{"compound": "InGaZnO4 in a low-density amorphous state at 5.24 g/cm³", "system": "O atom (neighbours Ga at 1.83 Å (which has 4 O), In at 2.08 Å (5 O), Zn at 2.18 Å (4 O), In at 2.36 Å (6 O)), defect-free, melt-quenched sample 3, broadened by 1 eV, energy scale aligned to the experimental peak of ZnO", "method": "r2SCAN with half a core hole", "remark": "such values missed their lab check; a learned potential made the glass", "onset of the O K-edge absorption (where the cross-section reaches 0.25 Mb) [eV]": 531.83, "centroid of the O K-edge absorption (over 528 to 548 eV) [eV]": 538.89, "peak energy of the O K-edge absorption (1st of 3 peaks) [eV]": 534.8, "peak energy of the O K-edge absorption (2nd of 3 peaks) [eV]": 538.6, "peak energy of the O K-edge absorption (3rd of 3 peaks) [eV]": 544.3}
{"compound": "amorphous In-Ga oxide (In:Ga = 3:1)", "system": "O atom (neighbours Ga at 1.90 Å (which has 4 O), In at 2.11 Å (5 O), In at 2.25 Å (6 O), In at 2.33 Å (6 O)), defect-free, quenched sample 3, 1 eV broadening, energy scale calibrated to ZnO's measured peak", "method": "LAK with a full core hole on r2SCAN geometries", "remark": "such values missed their lab check; a learned potential made the glass", "onset of the O K-edge absorption (where the cross-section reaches 0.25 Mb) [eV]": 532.43, "centroid of the O K-edge absorption (over 528 to 548 eV) [eV]": 538.09, "peak energy of the O K-edge absorption (the only peak) [eV]": 534.9}
{"compound": "amorphous In-Ga-O with In:Ga = 1:1", "system": "O atom (neighbours Ga at 1.88 Å (which has 5 O), Ga at 2.02 Å (5 O), In at 2.20 Å (6 O), In at 2.23 Å (5 O)), defect-free, melt-quenched sample 2, broadened by 1 eV, energy scale aligned to the experimental peak of ZnO", "method": "r2SCAN with half a core hole", "remark": "such values missed their lab check; a learned potential made the glass", "onset of the O K-edge absorption (where the cross-section reaches 0.25 Mb) [eV]": 532.34, "centroid of the O K-edge absorption (over 528 to 548 eV) [eV]": 538.98, "peak energy of the O K-edge absorption (1st of 3 peaks) [eV]": 534.9, "peak energy of the O K-edge absorption (2nd of 3 peaks) [eV]": 537.5, "peak energy of the O K-edge absorption (3rd of 3 peaks) [eV]": 539.4}
{"compound": "a-InGaZnO (In:Ga:Zn = 3:1:2)", "system": "O atom (neighbours Zn at 1.97 Å (which has 3 O), Zn at 2.00 Å (4 O), Zn at 2.09 Å (4 O), In at 2.10 Å (5 O); 2.43 Å from the defect) at an O vacancy (charge 0; the missing O was bonded to 2 In and 2 Zn; nearest metals Zn at 1.7 Å, In at 2.0 Å, Zn at 2.3 Å, In at 2.5 Å and In at 3.2 Å), smeared by 1 eV, energy axis anchored to the peak position measured for ZnO", "method": "r2SCAN with a full core hole", "remark": "such values missed their lab check; a learned potential made the glass; it may ionize in a larger cell", "onset of the O K-edge absorption (where the cross-section reaches 0.25 Mb) [eV]": 531.44, "centroid of the O K-edge absorption (over 528 to 548 eV) [eV]": 538.58, "peak energy of the O K-edge absorption (1st of 3 peaks) [eV]": 533.9, "peak energy of the O K-edge absorption (2nd of 3 peaks) [eV]": 541.7, "peak energy of the O K-edge absorption (3rd of 3 peaks) [eV]": 544.7}
{"compound": "amorphous In-Ga-Zn oxide (In:Ga:Zn = 10:1:1)", "system": "O atom (neighbours Zn at 1.94 Å (which has 4 O), Ga at 1.99 Å (5 O), In at 2.19 Å (6 O), In at 2.37 Å (6 O); 1.52 Å from the defect) at an O vacancy (charge +2; the missing O was bonded to 3 In and 1 Zn; nearest metals Zn at 2.1 Å, In at 2.2 Å, In at 2.3 Å, In at 2.3 Å and Ga at 3.4 Å), 1 eV broadening, energy scale calibrated to ZnO's measured peak", "method": "LAK with a full core hole on r2SCAN geometries", "remark": "such values missed their lab check; a learned potential made the glass", "onset of the O K-edge absorption (where the cross-section reaches 0.25 Mb) [eV]": 532.10, "centroid of the O K-edge absorption (over 528 to 548 eV) [eV]": 538.40, "peak energy of the O K-edge absorption (1st of 2 peaks) [eV]": 534.4, "peak energy of the O K-edge absorption (2nd of 2 peaks) [eV]": 539.6}
{"compound": "amorphous In-Ga-Zn oxide (In:Ga:Zn = 1:1:2)", "system": "O atom (neighbours Zn at 1.91 Å (which has 4 O), Zn at 1.98 Å (4 O), In at 2.04 Å (4 O), In at 2.32 Å (6 O)), defect-free, quenched sample 4, 1 eV broadening, energy scale calibrated to ZnO's measured peak", "method": "r2SCAN with a full core hole", "remark": "such values missed their lab check; a learned potential made the glass", "onset of the O K-edge absorption (where the cross-section reaches 0.25 Mb) [eV]": 531.82, "centroid of the O K-edge absorption (over 528 to 548 eV) [eV]": 538.48, "peak energy of the O K-edge absorption (1st of 3 peaks) [eV]": 533.8, "peak energy of the O K-edge absorption (2nd of 3 peaks) [eV]": 535.6, "peak energy of the O K-edge absorption (3rd of 3 peaks) [eV]": 541.7}
{"compound": "a-Ga2O3", "system": "mean spectrum of 32 random O atoms, defect-free, 1 eV broadening, energy axis calibrated against the measured ZnO peak", "method": "r2SCAN with half a core hole", "remark": "such values missed their lab check; a learned potential made the glass", "onset of the O K-edge absorption (where the cross-section reaches 0.25 Mb) [eV]": 532.93, "centroid of the O K-edge absorption (over 528 to 548 eV) [eV]": 539.45, "peak energy of the O K-edge absorption (1st of 2 peaks) [eV]": 535.0, "peak energy of the O K-edge absorption (2nd of 2 peaks) [eV]": 538.7}
{"compound": "a-InGaZnO (In:Ga:Zn = 1:3:6)", "system": "O atom (neighbours Zn at 1.89 Å (which has 4 O), Zn at 1.96 Å (4 O), In at 2.05 Å (6 O)), defect-free, melt-quenched sample 4, broadened by 1 eV, energy scale aligned to the experimental peak of ZnO", "method": "LAK with a full core hole on r2SCAN geometries", "remark": "such values missed their lab check; a learned potential made the glass", "onset of the O K-edge absorption (where the cross-section reaches 0.25 Mb) [eV]": 531.38, "centroid of the O K-edge absorption (over 528 to 548 eV) [eV]": 538.06, "peak energy of the O K-edge absorption (1st of 2 peaks) [eV]": 532.9, "peak energy of the O K-edge absorption (2nd of 2 peaks) [eV]": 537.4}
{"compound": "a-InGaZnO (In:Ga:Zn = 1:3:2)", "system": "O atom (neighbours Ga at 1.92 Å (which has 4 O), In at 2.17 Å (5 O), In at 2.22 Å (6 O), In at 2.47 Å (6 O)), defect-free, melt-quenched sample 1, broadened by 1 eV, energy scale aligned to the experimental peak of ZnO", "method": "r2SCAN with half a core hole", "remark": "such values missed their lab check; a learned potential made the glass", "onset of the O K-edge absorption (where the cross-section reaches 0.25 Mb) [eV]": 531.75, "centroid of the O K-edge absorption (over 528 to 548 eV) [eV]": 538.55, "peak energy of the O K-edge absorption (1st of 4 peaks) [eV]": 533.6, "peak energy of the O K-edge absorption (2nd of 4 peaks) [eV]": 537.6, "peak energy of the O K-edge absorption (3rd of 4 peaks) [eV]": 539.4, "peak energy of the O K-edge absorption (4th of 4 peaks) [eV]": 541.3}
{"compound": "amorphous In-Ga-Zn oxide (In:Ga:Zn = 2:1:2)", "system": "O atom (neighbours Ga at 1.86 Å (which has 4 O), Zn at 1.88 Å (4 O), In at 2.10 Å (5 O)), defect-free, quenched sample 2, 1 eV broadening, energy scale calibrated to ZnO's measured peak", "method": "r2SCAN with half a core hole", "remark": "such values missed their lab check; a learned potential made the glass", "onset of the O K-edge absorption (where the cross-section reaches 0.25 Mb) [eV]": 532.39, "centroid of the O K-edge absorption (over 528 to 548 eV) [eV]": 538.85, "peak energy of the O K-edge absorption (1st of 3 peaks) [eV]": 535.0, "peak energy of the O K-edge absorption (2nd of 3 peaks) [eV]": 537.4, "peak energy of the O K-edge absorption (3rd of 3 peaks) [eV]": 547.2}
{"compound": "amorphous In-Zn-O with In:Zn = 1:1", "system": "O atom (neighbours In at 2.11 Å (which has 5 O), In at 2.13 Å (6 O), In at 2.22 Å (5 O)), defect-free, melt-quenched sample 4, broadened by 1 eV, energy scale aligned to the experimental peak of ZnO", "method": "r2SCAN with half a core hole", "remark": "such values missed their lab check; a learned potential made the glass", "onset of the O K-edge absorption (where the cross-section reaches 0.25 Mb) [eV]": 531.09, "centroid of the O K-edge absorption (over 528 to 548 eV) [eV]": 538.10, "peak energy of the O K-edge absorption (1st of 4 peaks) [eV]": 532.8, "peak energy of the O K-edge absorption (2nd of 4 peaks) [eV]": 536.1, "peak energy of the O K-edge absorption (3rd of 4 peaks) [eV]": 540.6, "peak energy of the O K-edge absorption (4th of 4 peaks) [eV]": 543.7}
{"compound": "a-InGaZnO (In:Ga:Zn = 4:1:1)", "system": "O atom (neighbours In at 2.10 Å (which has 5 O), In at 2.19 Å (6 O), In at 2.27 Å (6 O), In at 2.33 Å (6 O)), defect-free, melt-quenched sample 2, broadened by 1 eV, energy scale aligned to the experimental peak of ZnO", "method": "LAK with a full core hole on r2SCAN geometries", "remark": "such values missed their lab check; a learned potential made the glass", "onset of the O K-edge absorption (where the cross-section reaches 0.25 Mb) [eV]": 531.34, "centroid of the O K-edge absorption (over 528 to 548 eV) [eV]": 538.14, "peak energy of the O K-edge absorption (1st of 2 peaks) [eV]": 533.3, "peak energy of the O K-edge absorption (2nd of 2 peaks) [eV]": 538.7}